Simulation summary

[PBEsol] cubic NaWO3: cell length a = 3.872 Å, crystallographic density D_x = 7.290 g/cc, nearest-neighbor distance averaged over all atoms = 2.096 Å [experiment: a = 3.862 Å (perovskite, cubic or pseudocubic cell)]